[r2SCAN+rVV10] one K atom on free-standing monolayer GaSe with one Se vacancy in the upper face, where it lands from above, in a periodic sheet of 63 atoms: absolute HOMO level on the vacuum scale, atom side = -3.99 eV, LUMO energy relative to the vacuum level on the atom's side = -3.42 eV
[transition-state theory on r2SCAN+rVV10] P-doped silica glass (PSG, atomic P/Si = 1/8, Si32P4O74 supercell), reaction Si-O + NH3 → Si-NH2 + H-O of one molecule with one Si-O bond, cleavage of one 1.65 Å bond chosen for a low-lying transition state, between an attacked Si bonded to 4 O and a leaving O bonded to 1 P and 1 Si with a bond angle of 153° (remark: not checked against measurements; the glass is a bond-switching model; the highest of 2 saddles; rough, as the saddle's unstable mode wasn't resolved; no tunnelling or back reaction): log10 of the pre-exponential factor in s⁻¹ at 900 °C, including the zero-point contribution = 13.8
[r2SCAN] alpha-quartz silica, C at the O position next to a H interstitial defect, charge 0, C1 symmetry, local vibrational mode: the highest of 2, mainly a stretch of C-H: anharmonic fundamental frequency in the independent-mode approximation = 3074 cm^-1, first-overtone band position including anharmonicity = 6041 cm^-1, anharmonic fundamental frequency with H replaced by D = 2275 cm^-1, anharmonic H/D frequency ratio = 1.351, relative anharmonic correction to the harmonic frequency = -3.4 %
[optB88-vdW//rev-vdW-DF2] reaction Ni(Me-amd)* + H* → Ni* + HMe-amd* on Ni-terminated δ-Ni2Si(100) (axes b < a < c), HMe-amd: N,N'-dimethylacetamidine, Me-amd: N,N'-dimethylacetamidinate (remark: this method puts whole depositions too far uphill): reaction energy relative to isolated adsorbed species, without coadsorbate interactions = -0.04 eV